O_i point defect near the interface of a-HfO$_{2}$ on a-InGaZn$_{4}$O$_{7}$ (at a depth of 2.4 Å in amorphous HfO$_{2}$ from interface 1, bonded to 3 Hf + 1 O for q = +2 and to 4 Hf for q = -2) was studied in HSE (remark: one site in one model; the defect moves or rebonds away from this site; its depth differs with its charge; this method missed its lab check), where its effective correlation energy U (charge +1) equals -1.39 eV. interstitial In near the interface of amorphous SiO2 on amorphous InGaZnO4 (model 2) (0.6 Å into the amorphous SiO2 from interface 1, bonded to 6 O at charge +3, bonded to 6 O at charge +1) was studied in HSE (remark: one site in one model; includes a wider rearrangement of the stack; not converged with the cell's size; this method missed its lab check), where its effective correlation energy U (charge +2) equals -1.31 eV. B interstitial near the SiO$_{2}$/Si$_{3}$N$_{4}$ interface (1.1 Å into the amorphous Si3N4 from interface 2, bonded to 1 N + 2 O at charge +3, bonded to 1 N + 1 O + 1 Si at charge -1) was studied in HSE (remark: one site in one model; includes a wider rearrangement of the stack; not converged with the cell's size; this method missed its lab check), where its effective correlation energy U (charge 0) equals -1.82 eV. H interstitial close to the Si(001)/HfSiO$_{4}$ interface (0.6 Å into the Si from interface 1, the upper (001) face of Si against HfSiO4, bonded to 1 O at charge +1, bonded to 2 Hf at charge -1) was studied in HISS (remark: one site in one model; its depth differs with its charge; the same calculation in HSE06 missed its lab check), where its effective correlation energy U (charge 0) equals -1.80 eV. near-interface V_Ga, fully strained (pseudomorphic) Al$_{0.25}$Ga$_{0.75}$N on GaN(0001) (6.1 Å from interface 2 into the Al$_{0.25}$Ga$_{0.75}$N facing the N-polar (000$\bar{1}$) face of GaN, bonded to 4 N) was studied in TASK (remark: one site in one model; the defect moves or rebonds away from this site; includes a wider rearrangement of the stack; a broken-symmetry spin state; the same calculation in HSE06 missed its lab check), where its effective correlation energy U (charge +1) equals 0.33 eV. Within TASK, interstitial O near the interface of amorphous HfO2 on amorphous InGaZnO4 (6.1 Å into the amorphous InGaZnO4 from interface 1, bonded to 1 In + 1 O + 1 Zn at charge 0, bonded to 3 Ga + 1 In at charge -2) (remark: one site in one model; the same calculation in HSE06 missed its lab check) is found to have an effective correlation energy U (charge -1) of -1.42 eV. Within TASK, a Ge vacancy near the interface of SiO2 on Si0.5Ge0.5(001) strained to Si (3.3 Å into the Si0.5Ge0.5 from interface 2, at a site bonded to 2 Ge + 2 Si) (remark: one site in one model; a nearby site is lower; a lower state of another sort isn't counted; includes a wider rearrangement of the stack; its rebonding leaves an atom further out short of a bond; not converged with the cell's size; the same calculation in HSE06 missed its lab check) is found to have an effective correlation energy U (charge -1) of 1.40 eV. N substituting for O near the a-Al$_{2}$O$_{3}$/a-InGaZn$_{4}$O$_{7}$ interface (a-Al$_{2}$O$_{3}$ side, 0.3 Å from interface 1, local coordination 1 Al + 1 Ga + 2 Zn) was studied in TASK (remark: one site in one model; includes a wider rearrangement of the stack; not converged with the cell's size; the same calculation in HSE06 missed its lab check), where its effective correlation energy U (charge +3) equals -0.41 eV, its effective correlation energy U (charge +2) equals 0.41 eV, its effective correlation energy U (charge +1) equals -0.05 eV and its effective correlation energy U (charge 0) equals 0.16 eV. interstitial hydrogen near the interface of amorphous Al$_{2}$O$_{3}$ on ($\bar{2}$01) β-Ga$_{2}$O$_{3}$ (0.2 Å into the β-Ga2O3 from interface 1, bonded to 1 O at charge +1, bonded to 3 Al at charge -1) was studied in r²SCAN (remark: one site in one model; its depth differs with its charge; the same calculation in HSE06 missed its lab check), where its effective correlation energy U (charge 0) equals -3.12 eV. a vacant oxygen site near the boundary between amorphous SiO$_{2}$ and the ($\bar{2}$01) face of β-phase Ga$_{2}$O$_{3}$ (site 0.9 Å inside β-Ga$_{2}$O$_{3}$, measured from interface 2, coordinated by 3 Ga) was studied in HISS (remark: one site in one model; not converged with the cell's size; the same calculation in HSE06 missed its lab check), where its effective correlation energy U (charge +1) equals -1.06 eV. (O$_{2}$)_i in low-density a-InGaZnO$_{4}$ (ρ = 4.75 g cm⁻³) (mean over sites next to voids) was studied in HSE (remark: a learned potential made the glass; not checked against measurements, and a related check on crystals missed), where its effective correlation energy U equals 0.50 eV. Within TASK, an O vacancy near the interface of amorphous La2O3 on amorphous HfO2 (0.5 Å into the amorphous HfO2 from interface 1, at a site bonded to 2 Hf + 2 La) (remark: one site in one model; a lower structure may be missing; the same calculation in HSE06 missed its lab check) is found to have an effective correlation energy U (charge +1) of 0.03 eV. Within HISS, F_i point defect near the interface of a-Al$_{2}$O$_{3}$ on a-InGaZnO$_{4}$ (6.3 Å into amorphous InGaZnO$_{4}$ from interface 2, bonded to 2 In at charge +1 and to 2 In + 1 Zn at charge -1) (remark: one site in one model; includes a wider rearrangement of the stack; involves a charge at which the stack's own anions bond to each other; the defect moves or rebonds away from this site; not converged with the cell's size; its depth differs with its charge; the same calculation in HSE06 missed its lab check) is found to have an effective correlation energy U (charge 0) of -1.32 eV. Within HISS, O vacancy near the amorphous ZrO$_{2}$/amorphous SiO$_{2}$ interface (1.4 Å from interface 2 in a-SiO$_{2}$, coordinated by 2 Si and 1 Zr) (remark: one site in one model; the same calculation in HSE06 missed its lab check) is found to have an effective correlation energy U (charge +1) of -1.08 eV. H_i point defect near the interface of a-Y$_{2}$O$_{3}$ on a-SiO$_{2}$ (1.3 Å from interface 1 in a-SiO$_{2}$, bonded to 1 O for q = +1 and to 1 Si for q = -1) was studied in TASK (remark: one site in one model; includes a wider rearrangement of the stack; not converged with the cell's size; the same calculation in HSE06 missed its lab check), where its effective correlation energy U (charge 0) equals -5.25 eV. oxygen interstitial (O_i) in a-In-Ga-Zn-O with In:Ga:Zn = 3:2:1 (site hosting a peroxide (O–O) dimer at q = 0, O neighbours In at 2.28, 2.43, 2.49 Å and O neighbours In at 2.14, 2.20, 2.43 Å) was studied in HSE (remark: a learned potential made the glass; not checked against measurements, and a related check on crystals missed; a single hole may be bound too weakly; one site in one model; a lower form of another sort isn't counted), where its effective correlation energy U equals -0.62 eV. Within r²SCAN, V_O near the orthorhombic Hf$_{0.5}$Zr$_{0.5}$O$_{2}$(100)/amorphous Al$_{2}$O$_{3}$ interface (1.3 Å from interface 1 in a-Al$_{2}$O$_{3}$, coordinated by 3 Al) (remark: one site in one model; includes a wider rearrangement of the stack; not converged with the cell's size; a lower structure may be missing; the same calculation in HSE06 missed its lab check) is found to have an effective correlation energy U (charge +1) of -0.70 eV. Within HSE06+D3(BJ), an O vacancy near the interface of an amorphous HfO$_{2}$ layer on a WSe$_{2}$ monolayer (5.2 Å from interface 1 in a-HfO$_{2}$, coordinated by 4 Hf) (remark: one site in one model; a nearby site is lower; a lower state of another sort isn't counted; a lower structure may be missing; this method missed its lab check) is found to have an effective correlation energy U (charge +1) of -0.17 eV. Within HISS, an undercoordinated In with one dangling bond, two bonds to P and one to O near the interface of HfO$_{2}$-capped, In-terminated InP(001) (in the InP layer, 1.0 Å from its lower cation-terminated (001) boundary with HfO$_{2}$ (interface 2)) (remark: one site in one model; the carrier is trapped on other atoms nearby; a charge may be bound only by the small cell; the same calculation in HSE06 failed its lab check on Si and SiC) is found to have an effective correlation energy U (charge 0) of -0.32 eV. a near-interface H_i at the GaAs(001)/pseudomorphic In$_{0.5}$Ga$_{0.5}$P interface (distance 5.3 Å into In$_{0.5}$Ga$_{0.5}$P from interface 1, bonding: 1 P at q = +1, 1 Ga at q = -1) was studied in HISS (remark: one site in one model; its depth differs with its charge; the same calculation in HSE06 missed its lab check), where its effective correlation energy U (charge 0) equals -0.87 eV. Within r²SCAN, B on Si's site near the interface of SiO2 on the polar faces of 4H-SiC (1.5 Å into the 4H-SiC from interface 2, the C face, (000-1), of 4H-SiC against SiO2, at a site bonded to 4 C) (remark: one site in one model; the same calculation in HSE06 missed its lab check) is found to have an effective correlation energy U (charge 0) of 0.30 eV. Nb on Hf's site near the interface of amorphous HfO2 on amorphous SiO2 (0.2 Å into the amorphous HfO2 from interface 2, at a site bonded to 7 O) was studied in TASK (remark: one site in one model; not converged with the cell's size; the same calculation in HSE06 missed its lab check), where its effective correlation energy U (charge 0) equals 1.34 eV and its effective correlation energy U (charge -1) equals 0.11 eV. Within HISS, a near-interfacial V_Si center in a HfO$_{2}$-on-Si(001) stack (1.6 Å into the Si from interface 2, the lower (001) face of Si against HfO2, at a site bonded to 4 Si) (remark: one site in one model; a nearby site is lower; a lower state of another sort isn't counted; the defect moves or rebonds away from this site; includes a wider rearrangement of the stack; not converged with the cell's size; a charge may be bound only by the small cell; the same calculation in HSE06 missed its lab check) is found to have an effective correlation energy U (charge 0) of -1.37 eV. Within r²SCAN, a single O$_{2}$ molecule in an interstitial position in amorphous 2:1 Ga-Zn oxide (mean over sites next to voids) (remark: a learned potential made the glass; not checked against measurements, and a related check on crystals missed) is found to have an effective correlation energy U of 0.08 eV. Within HSE06 (relaxed in HSE06), oxygen interstitial (O_i) in a-In-Ga-Zn-O with In:Ga:Zn = 1:1:2 (at a site where it rests at charge 0 as a peroxide ion, with O bonded to Zn at 1.97 Å, In at 2.17 Å, and O bonded to Zn at 2.06 Å, Zn at 2.06 Å, Zn at 2.41 Å) (remark: a learned potential made the glass; not checked against measurements, and a related check on crystals missed; one site in one model) is found to have an effective correlation energy U of -0.98 eV. Within r²SCAN, H_i near the Al$_{2}$O$_{3}$/4H-SiC(0001) interface (2.5 Å into the 4H-SiC from interface 2, the C face, (000-1), of 4H-SiC against Al2O3, bonded to 1 C + 1 Si at charge +1, bonded to 1 C at charge -1) (remark: one site in one model; the same calculation in HSE06 missed its lab check) is found to have an effective correlation energy U (charge 0) of -0.01 eV. Fe on In's site near the interface of amorphous HfO2 on amorphous In3GaZn2O8 (0.7 Å into the amorphous In3GaZn2O8 from interface 2, at a site bonded to 6 O) was studied in TASK (remark: one site in one model; includes a wider rearrangement of the stack), where its effective correlation energy U (charge 0) equals 1.76 eV. Within r²SCAN, a Ga vacancy near the interface of SiO2 on GaN(1-100) (4.3 Å into the GaN from interface 2, at a site bonded to 4 N) (remark: one site in one model; the defect moves or rebonds away from this site; not converged with the cell's size; the same calculation in HSE06 missed its lab check) is found to have an effective correlation energy U (charge +3) of 1.07 eV, an effective correlation energy U (charge +2) of -0.19 eV and an effective correlation energy U (charge +1) of -0.29 eV. Within HISS, N substituting for Si near the interface between SiO$_{2}$ and Si(001) (2.9 Å into Si from interface 2, 4-fold Si-coordinated site) (remark: one site in one model; the same calculation in HSE06 missed its lab check) is found to have an effective correlation energy U (charge 0) of 0.96 eV. Within HISS, O_i point defect near the interface of a-HfO$_{2}$ on a-In$_{2}$O$_{3}$ (at a depth of 3.0 Å in amorphous HfO$_{2}$ from interface 2, bonded to 3 Hf + 1 O for q = 0 and to 3 Hf for q = -2) (remark: one site in one model; the same calculation in HSE06 missed its lab check) is found to have an effective correlation energy U (charge -1) of -1.08 eV. an N vacancy near the SiO$_{2}$/Al$_{0.25}$Ga$_{0.75}$N interface, polar faces of Al$_{0.25}$Ga$_{0.75}$N (0.7 Å into the Al0.25Ga0.75N from interface 2, the N face, (000-1), of Al0.25Ga0.75N against SiO2, at a site bonded to 1 Al + 2 Ga + 1 Si) was studied in TASK (remark: one site in one model; the defect moves or rebonds away from this site; the same calculation in HSE06 missed its lab check), where its effective correlation energy U (charge 0) equals 0.44 eV. O_i point defect near the interface of a-Al$_{2}$O$_{3}$ on a-In$_{3}$GaZn$_{2}$O$_{8}$ (2.7 Å into the amorphous In3GaZn2O8 from interface 1, bonded to 1 In + 1 O + 1 Zn at charge +1, bonded to 2 Ga + 1 In at charge -2) was studied in TASK (remark: one site in one model; the defect moves or rebonds away from this site; not converged with the cell's size; its depth differs with its charge; the same calculation in HSE06 missed its lab check), where its effective correlation energy U (charge 0) equals 0.44 eV.